First-principles data

silver copper oxide (AgCuO) (space group Cmme), uniaxial strain ε = +2% along [001]
functional: GW (G0W0 from LDA)
remark: doubtful: the step to a band edge, which was taken from another method's bands, may not hold here
computed band gap: 0.93 eV

W2Te3S, sheet, -1.5% biaxial strain in its plane
functional: hybrid DFT (HSE06)
computed band gap: 1.79 eV